Simulation summary

zinc-blende CuCl (space group F-43m) (+2% uniaxial strain along [001], other dimensions held) was studied in GGA-PBEsol, where its lowest optical phonon at the zone centre (negative if imaginary) equals 154.0 cm⁻¹.
Within LDA, Hg₃S₂Se (space group P-3m1) is found to have a lowest optical phonon at the zone centre (negative if imaginary) of -84.03 cm⁻¹.
ThSbTe (space group P4/nmm) was studied in GGA-PBEsol, where its lowest optical phonon at the zone centre (negative if imaginary) equals 52.51 cm⁻¹.
ordered Mg₂BiBr₀.₅Cl₀.₅ (space group P2/m) was studied in PET-OMat-S (machine-learned potential) (remark: doubtful: the cells may differ in a second way, such as a distortion that only some of them made, so their differences needn't come from the stated change), where its lowest optical phonon at the zone centre (negative if imaginary) equals -26.48 cm⁻¹.
Pb2HfTiO6 (space group Pmm2) (+1% biaxial strain in the (001) plane) was studied in PET-MAD-S 1.6 (machine-learned potential), where its lowest optical phonon at the zone centre (negative if imaginary) equals -89.04 cm⁻¹.
Within GGA-PBE, a sheet of InBCO is found to have a lowest optical phonon at the zone centre (negative if imaginary) of 84.71 cm⁻¹.
Within PET-OMat-S (machine-learned potential), an atomically thin sheet of GaAs is found to have a lowest optical phonon at the zone centre (negative if imaginary) of -105.1 cm⁻¹.
Within GGA-PBEsol, YInGa₂O₆ (space group P-3m1) is found to have a lowest optical phonon at the zone centre (negative if imaginary) of 90.72 cm⁻¹.
Within GGA-PBE, MgSnO3 (space group R3c) (-3% uniaxial strain along [0001], other dimensions held) (remark: doubtful) is found to have a lowest optical phonon at the zone centre (negative if imaginary) of 191.7 cm⁻¹.
RuCuAl₂ (space group P4/mmm) (-1% biaxial strain in the (100) plane) was studied in GGA-PBEsol, where its lowest optical phonon at the zone centre (negative if imaginary) equals 149.5 cm⁻¹.
LiPdAl₂ (space group Fm-3m) was studied in GGA-PBE, where its lowest optical phonon at the zone centre (negative if imaginary) equals 188.8 cm⁻¹.
SrLa (space group R-3m) was studied in AM05, where its lowest optical phonon at the zone centre (negative if imaginary) equals 48.99 cm⁻¹.
B2Te5 (space group I4/m) was studied in rev-vdW-DF2, where its lowest optical phonon at the zone centre (negative if imaginary) equals 83.00 cm⁻¹.
HfVCSi (space group R3m) was studied in MACE-MPA-0 (machine-learned potential), where its lowest optical phonon at the zone centre (negative if imaginary) equals 129.6 cm⁻¹.
Within GGA-PBEsol, AlB2-type YB2 (space group P6/mmm) (+0.8% biaxial strain in the (0001) plane) is found to have a lowest optical phonon at the zone centre (negative if imaginary) of 355.4 cm⁻¹.
Within PET-MAD-S 1.6 (machine-learned potential), ordered Ga₁.₅Al₀.₅NP (space group Cmm2) is found to have a lowest optical phonon at the zone centre (negative if imaginary) of 131.7 cm⁻¹.
ZnSe (space group P6₃mc) (on the lattice of ZnS) was studied in GGA-PBE, where its lowest optical phonon at the zone centre (negative if imaginary) equals 27.87 cm⁻¹, its mean electronic relative permittivity equals 6.898 and its long-wavelength refractive index (mean over directions) equals 2.626. Experimentally, unstrained ZnSe (cubic, F-43m) has an electronic permittivity of 5.9. Experimentally, unstrained ZnSe (zincblende, F-43m) has a refractive index of 2.66 (wavelength within 546-633 nm).
Within PET-OMat-S+D3(BJ) (machine-learned potential), InGaSb2 (space group Pmc21) is found to have a lowest optical phonon at the zone centre (negative if imaginary) of 25.97 cm⁻¹.
ordered BiSbS₁.₅Te₁.₅ (space group Cm) was studied in PET-MAD-S 1.6+D3(BJ) (machine-learned potential), where its lowest optical phonon at the zone centre (negative if imaginary) equals 33.07 cm⁻¹.
Within GGA-PBE, Ba2ZrTiO6 (space group Fm-3m) (remark: doubtful) is found to have a lowest optical phonon at the zone centre (negative if imaginary) of 83.97 cm⁻¹.
An atomically thin sheet of WAsBr (+1% biaxial strain in its plane) was studied in r²SCAN, where its lowest optical phonon at the zone centre (negative if imaginary) equals 137.4 cm⁻¹.
Within GGA-PBEsol, Li₃VTe₃S (space group R3m) is found to have a lowest optical phonon at the zone centre (negative if imaginary) of 23.62 cm⁻¹.
Ga₃Al₃PAs₅ (space group P3m1) was studied in LDA, where its lowest optical phonon at the zone centre (negative if imaginary) equals 41.07 cm⁻¹.
HgTe (space group P3221) was studied in PET-MAD-S 1.6 (machine-learned potential), where its lowest optical phonon at the zone centre (negative if imaginary) equals 21.23 cm⁻¹.
Within MEAM (force field), Co₇Pd₃ (space group P3m1) is found to have a lowest optical phonon at the zone centre (negative if imaginary) of 47.22 cm⁻¹.
Within PET-MAD-S 1.6 (machine-learned potential), GeSn₂N₄ (space group Pm) is found to have a lowest optical phonon at the zone centre (negative if imaginary) of -64.91 cm⁻¹.
A sheet of GeTe (+0.5% biaxial strain in its plane) was studied in GGA-PBEsol, where its lowest optical phonon at the zone centre (negative if imaginary) equals 54.94 cm⁻¹.
Within GGA-PBE, VZn₂Al (space group P4/mmm) (-3% biaxial strain in the (100) plane, other dimensions held) is found to have a lowest optical phonon at the zone centre (negative if imaginary) of 178.3 cm⁻¹.
ordered Sc₀.₇₅Al₀.₂₅N (space group C2/m) (-2.4% biaxial strain in the (001) plane, other dimensions held) was studied in GGA-PBEsol, where its lowest optical phonon at the zone centre (negative if imaginary) equals 216.8 cm⁻¹.
Within PET-OMat-S (machine-learned potential), C11b NbSi₂ (+1% biaxial strain in the (001) plane, other dimensions held) is found to have a lowest optical phonon at the zone centre (negative if imaginary) of 224.0 cm⁻¹.
2H-Si₀.₅Ge₀.₅ (-1.5% uniaxial strain along [11-20]) was studied in vdW-DF-C09, where its lowest optical phonon at the zone centre (negative if imaginary) equals 60.40 cm⁻¹.
perovskite KTaO₃ was studied in PET-MAD-S 1.6 (machine-learned potential), where its lowest optical phonon at the zone centre (negative if imaginary) equals -80.61 cm⁻¹.